Computed values

| Formula | Symmetry | Functional | Modulus of rigidity (G) [GPa] | Modulus of elasticity [GPa] |
|---|---|---|---|---|
| Ba₅Sb₂O₂ | Cc | r2SCAN | 15 | 39 |